Simulation summary

| Crystal | System | Functional | Remark | E$_B$(Ru 3d5/2) (E$_F$ = 0, calibrated to one experimental line) [eV] | Ru 3d5/2 binding energy shift relative to the substrate peak [eV] |
|---|---|---|---|---|---|
| Ru(0001), with a quarter layer of O in hcp hollows (2×2) | surface Ru atom (bonded to 9 Ru, and to O of the adsorbate; 1.1 Å below the adsorbate-free surface's top heavy atom; one of 2 alike) beside intact adsorbed Hf(OtBu)4, coverage 0.57 per nm² | PBEsol ΔSCF on r²SCAN+rVV10 geometries | its lab check passed, but had no case like this; a bond of the surface opens | 279.70 | -0.30 |